Computed values

According to MACE-MPA-0 (machine-learned potential), Si$_{3}$C$_{2}$Ge (space group P3m1) has a formation energy per atom of 0.39 eV per atom.

According to rSCAN, a sheet of 4H-SnS2 (space group P63mc) (5 layers) (remark: doubtful) has an electron affinity of 5.44 eV. Experimentally, SnS2 (P-3m1) has an electron affinity of 4.16 eV (single crystal, 300 K, slight surface contamination, possible band bending, XPS and IPES).

According to PET-OMat-S (machine-learned potential), the (0001) facet of PtMn$_{3}$ (space group P6$_{3}$/mmc) (6.0 Å thick film) has a surface energy per unit area of 2.22 J/m2.

At the HSE06@PBE level, the (001) facet of Sn$_{2}$MgO$_{5}$ (space group Cmcm) (15.3 Å thick film) shows a theoretical E$_{g}$ of 2.66 eV.

According to PET-OMat-S (machine-learned potential), the neutral $\mathrm{V_{Si}}$ defect (site 4 of 4) in NiPtIr$_{2}$Si$_{4}$ (space group Pm) (32-atom supercell, referenced to the pure elements) has a defect formation energy of 2.79 eV.

At the PBE+D3(BJ) level, the (001) surface of AuIn4 (space group Ccce) (6.4 Å film) shows a density of states within about 0.2 eV of the Fermi energy of 0.533 states/eV per atom.

According to PBE, a two-dimensional structure of SnGeSe$_{2}$ (space group Pmc2$_{1}$) (1-layer-thick film) has a theoretical direct gap E$_{g}$,dir of 1.228 eV.

At the SevenNet-0 (machine-learned potential) level, a neutral Si-on-Ge antisite in SiGeO4 (space group Cmmm) (24-atom cell, from the pure elements) shows a defect formation energy of -2.83 eV.